{"compound": "BaSrAg2P2", "space_group": "P-3m1", "system": "-2.4% biaxial strain in the (0001) plane", "method": "r²SCAN", "remark": "without LO-TO splitting", "top optical phonon [cm-1]": 261}
{"compound": "Mg₂Hg₂Se₃Te", "space_group": "R3m", "system": "(112̄0) biaxial strain, ε = -2%", "method": "r²SCAN", "lowest optical phonon at the zone centre (negative if imaginary) [cm⁻¹]": 17.39}
{"compound": "LaInSeS", "space_group": "Pm", "method": "MACE-MPA-0 (machine-learned potential)", "energy of formation [eV/atom]": -1.33}
{"compound": "CaInAlCl₄F₂", "space_group": "C2", "method": "HISS", "remark": "doubtful", "mean electron mass [m_e]": 1.68}
{"compound": "Sn₃S₂Se₄", "space_group": "P3m1", "system": "uniaxial strain ε = +0.5% along [0001]", "method": "HSE06+D3(BJ)", "calculated smallest direct gap [eV]": 1.710, "energy relative to the unstrained cell [meV/atom]": 0.067, "uniaxial stress, positive in tension [GPa]": 0.177}
{"compound": "Sn2Ge5Si", "space_group": "P3m1", "system": "+3% uniaxial strain along [0001]", "method": "GFN1-xTB (tight binding)", "remark": "without LO-TO splitting", "top optical phonon [cm-1]": 349}
{"compound": "RuGa₂", "space_group": "P4/mmm", "method": "GGA-PBEsol", "bulk modulus [GPa]": 146}
{"compound": "Al4TeSeS2", "space_group": "R3m", "method": "HSE06+D3(BJ)", "volume [Å³/atom]": 23.6}
{"compound": "Zn4Te3O", "space_group": "P-43m", "method": "r²SCAN", "remark": "doubtful", "density of states within about 0.2 eV of the Fermi level [states/eV per atom]": 0.189}
{"compound": "In4AlP3Sb2", "space_group": "Imm2", "system": "at 2 GPa", "method": "HSE", "lattice constant a [Å]": 4.238, "lattice constant b [Å]": 4.265, "lattice constant c [Å]": 30.05, "density [g/cm³]": 5.031, "mean distance to the nearest neighbour [Å]": 2.573, "shortest distance from Sb to its first shell of neighbours [Å]": 2.618}
{"compound": "Ti₃Co₂Ir₃", "space_group": "P6̄2m", "system": "-3.6% [0001] uniaxial strain, lateral dimensions fixed", "method": "r²SCAN", "mean distance to the nearest neighbour [Å]": 2.490, "shortest distance from Ir to its first shell of neighbours [Å]": 2.576, "longest distance from Ir to its first shell of neighbours [Å]": 2.803}
{"compound": "PtCuAg₂", "space_group": "P4mm", "method": "MACE-MPA-0 (machine-learned potential)", "energy of formation [eV/atom]": -0.03}